Within DFT-PBEsol, substitutional Fe on the Si site (FeSi) in β-silicon nitride (P63/m) (charge -1, 5 unpaired electrons) (remark: its small supercell probably lowers the symmetry) is found to have a shortest Fe–N distance around Fe (×2) of 1.88 Å, a Fe–N bond-stretching force constant (2 nearest N neighbours) of 12.7 eV/Å², a 3rd to 4th shortest Fe–N interatomic distance of 1.89 Å and a radial force constant per pair for the 3rd to 4th shortest Fe–N distances of 11.8 eV/Å².